Formula & Symmetry & Case & Functional & Remark & Result \\
\hline
the reaction CH2N* → HCN* + H* on Si-terminated MnP-type RhSi(011) (axes b < a < c) & - & - & RPBE//rev-vdW-DF2 & not checked against measurements & energy change of the surface reaction, each species adsorbed on its own 0.48 eV \\
isolated Co atom on a suspended pristine 1T-PtS$_{2}$ monolayer & - & in its adsorbed configuration & r²SCAN+rVV10 & the spin state depends on the k-mesh & local magnetic moment on the Co atom from Hirshfeld partitioning 2.03 μB; net spin moment 3 μB \\
H-covered 4H-SiC(000-1) & - & reaction SiH4(g) + H* → SiH3* + H2(g) (exchange with a surface group; the molecule's Si atom gives one of its own H atoms to the leaving group, and takes the surface's) at a surface C atom, 0.98 nm² cell & transition-state theory on RPBE//r²SCAN+rVV10 & not checked against measurements; a higher saddle may lie on the way; an unconfirmed saddle & common logarithm of the reaction rate in s⁻¹ per open site under 1 Torr of reactant gas at 1100 °C -2.7; common logarithm of the reaction rate in s⁻¹ per open site under 1 Torr of reactant gas at 1350 °C -0.8; common logarithm of the reaction rate in s⁻¹ per open site under 1 Torr of reactant gas at 1600 °C 0.6 \\
Gd/Nb co-substituted HfO$_{2}$ (monoclinic, P21/c) with cation fractions of 12.5% and 12.5%, respectively & - & zero external stress, random alloy modelled by one Hf$_{24}$Gd$_{4}$Nb$_{4}$O$_{64}$ SQS & HSE06 on r²SCAN+rVV10 geometries & not checked against measurements; 4f levels left out & calculated bandgap (counting any defect levels) 4.35 eV \\
cubic BN & - & chromium interstitial (Cr$_\text{i}$) & r2SCAN & - & QTAIM charge of the Cr atom with the defect in the +3 charge state 1.40 e; QTAIM charge of the Cr atom with the defect in the +2 charge state 1.11 e; QTAIM charge of the Cr atom with the defect in the +1 charge state 0.83 e; QTAIM charge of the Cr atom with the defect in the 0 charge state 0.61 e \\
low-density amorphous InGaZnO$_{4}$ (5.53 g/cm³) & - & O atom (bonded to 1 In, 1 Ga and 2 Zn; 3.09 Å from the defect) at interstitial H (charge -1; as H on metal; nearest metals Zn at 1.7 Å, Zn at 1.9 Å, Zn at 2.1 Å, Ga at 2.7 Å and Zn at 2.7 Å) & HSE06 on r²SCAN geometries & such values missed their lab check; a learned potential made the glass; usually not the lowest form at this charge & NQCC C_Q for ¹⁷O 2.34 MHz \\
the reaction O2* → 2 O* on Ru(0001) precovered with 1.9 acac per nm² & - & 1.59 nm² cell, acac: acetylacetonate & harmonic transition-state theory on rev-vdW-DF2 & this method missed its lab check on clean surfaces' barriers; no saddle, as the path falls straight to the products & log10 of the reverse rate constant in s⁻¹ at 300 °C, per site at unit coverages -16.0 \\
methylated a-SiO$_{2}$ representing SiOCH, with surface densities of 2.8 nm⁻² for Si-CH$_{3}$ and 1.4 nm⁻² for OH & - & reaction Ru(dmbd)(CO)3 → Ru(dmbd)(CO)2* + CO (Ru(dmbd)(CO)3 = tricarbonyl(2,3-dimethylbutadiene)ruthenium), 1.45 nm² periodic slab, gas held at 10 Pa & transition-state theory on optB88-vdW//r²SCAN+rVV10 & r2SCAN+rVV10 missed its lab check on sticking probabilities; one patch of a glass that a learned potential made; the slab may have a lower form & activation energy of the reaction from the adsorbed state, from the local Arrhenius slope at 250 °C 1.55 eV; log10(k/s⁻¹) from the adsorbed state at 250 °C -1.8; log10 of the rate constant of the reverse reaction in s⁻¹ at 250 °C 9.5; log10 of the reaction probability at 250 °C -12.9 \\
the gas-phase dissociative electron attachment e⁻ + AuCl(N2) → Au(N2) + Cl⁻ & - & - & ωB97M-V//ωB97X-D3(BJ) & not checked against measurements; a ligand is only loosely held, with no true bond & reaction threshold energy from thermochemistry at 0 K 0.45 eV \\
sapphire (Al$_{2}$O$_{3}$) & - & zinc replacing aluminum (Zn$_\text{Al}$), charge 0, spin 1/2, about C1 symmetry, nucleus: O with 3 Al at 1.85 to 1.94 Å and 1 Zn at 2.11 Å, 2.6 Å from the atom with the most spin & PBEsol on HSE06 geometries & not a gapped ground state in this method & isotropic part of the ¹⁷O hyperfine tensor -7.86 MHz; anisotropic ¹⁷O hyperfine coupling constant b (A∥ = a + 2b) -15.1 MHz; C$_{Q}$(¹⁷O) 2.34 MHz; net unpaired spin inside the atomic Voronoi polyhedron 0.095 electrons \\
Co substituting for Si at the coincidence interface of B20 CoSi(001) with Ta-terminated WC-type TaN(0001) & - & substituting for Si 1.3 Å from the interface plane, one antisite atom per 1.54 nm², matched at 8:21 surface cells, rotated by 0°, TaN strained by -0.5% and -1.5% & r2SCAN & not checked against measurements; an idealized interface, with no sites tried inside the TaN; the host has moments that may be an artifact; the interface was relaxed in a higher electronic state & energy change on moving the solute from a substitutional site in bulk CoSi to the segregation site -0.92 eV \\
SiH$_{2}$Cl$_{2}$ + Zn(C$_{2}$H$_{5}$)$_{2}$ → SiHCl$_{2}$CH$_{2}$CH$_{3}$ + ZnH(C$_{2}$H$_{5}$) ligand-exchange transition state in the gas phase & - & on the singlet surface & ωB97X-D3(BJ) & - & magnitude of ν$_{imag}$ 96 cm-1; length of the extra silicon-zinc bond connecting the two reaction partners 2.53 Å; Si-Zn Mayer bond order (extra bond between the reactants) 0.33; sum of Hirshfeld charges on the atoms of the first reactant -0.24 e \\
amorphous mixed oxide of indium, gallium and zinc in the atomic proportions 2:2:1 & - & hydroxyl's O at interstitial H (charge +1) & LAK ΔSCF on r²SCAN geometries & a learned potential made the glass; without the cell's charged background, about 0.2 eV higher per unit of positive charge; some sites include a lasting rearrangement of the glass & O 1s core-level shift (CLS) averaged over 32 sites and referenced to the mean O binding energy in the defect-free film 1.53 eV; O 1s binding energy minus its mean over O atoms in the defect-free film, lowest of 32 sites 0.84 eV; O 1s core-level binding energy shift relative to the O average in the defect-free film (maximum over 32 sites) 2.38 eV; avg. ΔBE(O 1s) (3 sites bonded to 2 Ga, vs. mean O BE of the defect-free film) 1.69 eV; average O 1s binding energy of the 3 sites bonded to 1 Ga and 1 Zn minus the average for O in the defect-free film 1.50 eV; average O 1s binding energy of the 3 sites bonded to 2 In and 1 Ga minus the average for O in the defect-free film 2.02 eV \\
the reaction AlF* + H* → Al* + HF* on Mo(111) & - & - & harmonic transition-state theory on optB88-vdW//rev-vdW-DF2 & the same calculation in rev-vdW-DF2 missed its lab check on barriers & base-10 logarithm of the per-site forward rate constant in s⁻¹ at 200 °C and unit coverages -9.4; base-10 logarithm of the per-site forward rate constant in s⁻¹ at 300 °C and unit coverages -5.4; base-10 logarithm of the per-site forward rate constant in s⁻¹ at 400 °C and unit coverages -2.6; log10 of the reverse rate constant in s⁻¹ at 300 °C, per site at unit coverages 10.0 \\
TiSi2 & Fddd & Ga migration by the interstitial mechanism, axes a < b < c & PBEsol on r²SCAN geometries & not checked against measurements & diffusion barrier along [100] 0.46 eV; E$_{m}$ (3D) 0.51 eV; dissolution energy of Ga at the rate-limiting saddle point (reference: bulk gallium) 3.34 eV; energy cost of the true interstitial over the most stable form, where it replaces a host atom on its site 0.16 eV; diffusion barrier between interstitial sites, excluding paths that rest on a host atom's site 0.35 eV \\
the gas-phase dissociation BMe2(OH2)⁺ → BMe2 + H2O⁺ & - & - & ωB97M-V//ωB97X-D3(BJ) & not checked against measurements & fragmentation energy at 0 K 8.18 eV \\